Computed values

thermal ALD of Ru on Ru(10-11) from Ru(acac)3, then O2, doses: 10 Pa for 2 s then 100 Pa for 10 s, with 5 s purges, acac: acetylacetonate by a mean-field microkinetic model on RPBE//rev-vdW-DF2 (worse than guessing on published processes) (remark: this model missed its lab check; the precursor already loosens a ligand as it lands; the model has no sink for the precursor's carbon, so any that stays limits growth; no sign that the precursor is stable; saturation is unsure, as dense layers rebuild the surface) → upper edge of the ALD window within the scanned range of 50 to 400 °C 200 °C